First-principles data

We ran HSE06 hybrid DFT on near-interfacial oxygen vacancy in the Al2O3/Al0.25Ga0.75N(0001) system (3.0 Å into amorphous Al2O3 from interface 1 (Ga face, (0001), of Al0.25Ga0.75N), site bonded to 4 Al) (remark: one site in one model; this method missed its lab check; includes rebonding) and found that its vertical level above valence band of Al0.25Ga0.75N (charge +1 to 0) is 4.23 eV, its relaxation energy after the vertical transition (charge +1 to 0) is 0.88 eV, its vertical level above valence band of Al0.25Ga0.75N (charge 0 to +1) is 1.95 eV, its relaxation energy after the vertical transition (charge 0 to +1) is 1.40 eV and its mass-weighted displacement ΔQ between the charge states (+1/0) is 4.4 amu^½ Å.
When interstitial H near the interface of Si3N4 on the polar faces of Al0.25Ga0.75N (5.4 Å into the amorphous Si3N4 from interface 2, the N face, (000-1), of Al0.25Ga0.75N against Si3N4, bonded to 1 N at charge +1, bonded to 1 Si at charge -1) is calculated with HSE06 hybrid DFT (remark: one site in one model; a metastable level; includes a wider rearrangement of the stack; not converged with the cell's size; this method missed its lab check), the vertical level above valence band of Al0.25Ga0.75N (charge 0 to -1) is 3.28 eV, the relaxation energy after the vertical transition (charge 0 to -1) is 1.10 eV, the vertical level above valence band of Al0.25Ga0.75N (charge -1 to 0) is 1.32 eV, the relaxation energy after the vertical transition (charge -1 to 0) is 0.87 eV and the mass-weighted displacement ΔQ between the charge states (0/-1) is 2.0 amu^½ Å.